First-principles data

| formula | space group | case | method | remark | result |
|---|---|---|---|---|---|
| BaMgSiS4 | P21/m | rubidium-for-barium substitution (RbBa), 1 in every 4 substituted | DFT-r2SCAN | doubtful | substitutional energy 2.9 eV |
| CuAl3 | R-3m | (11-20) surface plane, 5.6 Å thick film | DFT-HSE06 | - | E_vac − EF 4.3 eV |
| FeCo5Ni12 | Cmmm | neutral cobalt vacancy (VCo) (site 3 of 3), 36 atoms/cell | BEEF-vdW | - | density of states N(E) averaged over approximately EF ± 0.4 eV 1.117 states/eV per atom; spin polarization around the Fermi energy -66.20 %; net spin magnetic moment per cell 35.61 μ_B; maximum local spin moment 2.771 μ_B |
| BaSn2Ge2 | I4/mmm | neutral Ba vacancy, 25-atom cell | DFT-HSE06 | - | density of states N(E) averaged over approximately EF ± 0.4 eV 0.358 states/eV per atom |
| Nb2Cu3Al | P63/mmc | hafnium-for-niobium substitution (HfNb), 1 in every 12 substituted | DFT-PBEsol | - | substitutional energy -0.4 eV |
| Al2TeSe4 | I4/m | neutral aluminum vacancy (VAl), 28 atoms/cell | DFT-PBEsol | doubtful | net spin magnetic moment per cell 0.050 μ_B; maximum local spin moment 0.003 μ_B |
| Co5Pd | P4/mmm | - | MEAM (force field) | - | polycrystalline shear modulus in the Voigt-Reuss-Hill approximation 101.5 GPa; E_Hill 263.3 GPa; C11 360.4 GPa; C12 133.3 GPa; C13 160.4 GPa; C33 313.5 GPa |
| Au2SnSb | R3m | (11-20) surface plane, 4.1 Å thick film | DFT-PBEsol | - | E_vac − EF 4.6 eV |
| Ca2AgGa3Ge4 | C222 | lithium-for-gallium substitution (LiGa) (4-fold site), 1 in every 9 substituted | DFT-PBEsol | - | density of states N(E) averaged over approximately EF ± 0.4 eV 0.303 states/eV per atom |
| Cu6MnWSe8 | P-4m2 | neutral selenium vacancy (VSe) (next to 3 Cu and 1 Mn), 32 atoms/cell | DFT-r2SCAN | - | net spin magnetic moment per cell 8 μ_B; maximum local spin moment 4.167 μ_B |
| AgSbGa2S5 | - | ruthenium-for-antimony substitution (RuSb) in a sheet, 1 in every 4 substituted | DFT-r2SCAN | doubtful | E_vac − EF 4.0 eV |
| ScHfZn2 | P4/mmm | (110) surface plane, 6.9 Å thick film | DFT-r2SCAN | - | surface energy per unit area 1.6 J m-2 |
| PtNi5Sn2 | I4/mmm | lead-for-tin substitution (PbSn), 1 in every 8 substituted | SOGGA | doubtful: it includes the strain energy of another functional's geometry | substitutional energy 1.5 eV |
| Li2TiO3 | C2/c | (010) surface, 12.8 Å film | DFT-PBEsol | - | surface energy per unit area 2.1 J m-2 |
| SrPt2As2 | P21/c | (010) surface plane, 4.5 Å thick film | DFT-r2SCAN | - | surface energy per unit area 0.6 J m-2 |
| VAu6Cu | Pmmm | neutral gold vacancy (Vac_Au) (site 2 of 4), 32-site supercell, all Δμ = 0 relative to the elemental phases | DFT-HSE06 | doubtful: it includes the strain energy of another functional's geometry | defect formation enthalpy ΔHf 0.4 eV |